vdW-DF-C09 run on C54 TiSi2 in Fddd, (001) surface, 10.6 Å film finished: workfunction = 3.6 eV; vs measured: TiSi2 (Fddd): work function 3.95 eV
r2SCAN meta-GGA run on Ti8CN3 in Cmmm, (100) facet, 7.0 Å film finished: density of electronic states g(E) within roughly 0.2 eV on either side of the Fermi level = 0.840 states/eV per atom
DFT-LDA run on TaMnGe4 in C2/m, (100) facet, 16.3 Å film finished: workfunction = 4.9 eV
DFT (PBEsol) run on ordered LiTa0.5Nb0.5O3 in R3 finished: highest Gamma-point phonon wavenumber of the calculated cell = 891.5 1/cm, enthalpy of mixing ΔH_mix from the R3c end members LiTaO3 and LiNbO3 = 1.800 meV atom⁻¹
DFT (PBEsol) run on PdPtTe2 in P-3m1 finished: computed Eg = 0.0 eV
DFT (PBEsol) run on InGa2P2As in Cm, (010) facet, 6.0 Å film finished: electron affinity = 4.8 eV
PET-MAD-S 1.6+D3(BJ) (machine-learned potential) run on NaLi2Sc3N3Cl3 in Cm finished: volume per atom = 14 Å^3/atom
HSEsol run on ordered Ca3Si0.75Ge0.25O in Pmm2 (remark: doubtful: it includes the strain energy of another functional's geometry) finished: enthalpy of mixing ΔH_mix from the Imma end members Ca3SiO and Ca3GeO = -0.252 meV atom⁻¹